compound & system & theory & remark & C_Q (e²qQ/h) of ¹⁷O [MHz] & EFG asymmetry parameter η \\
\hline
InGaZnO$_{4}$ in a low-density amorphous state at 5.24 g/cm³ & O atom (bonded to 2 In, 1 Ga and 1 Zn at 1.87 to 2.56 Å), defect-free, quenched sample 5 & r2SCAN & such values missed their lab check; a learned potential made the glass & 2.84 & 0.22 \\